Compound; Space group; Theory; Hyperbolic bandwidth [eV]; Absorptive part ε2 of the interband dielectric function averaged from 800 to 2500 nm
In2RhMg5; I4/mmm, no. 139; r2SCAN meta-GGA; 0.00; 53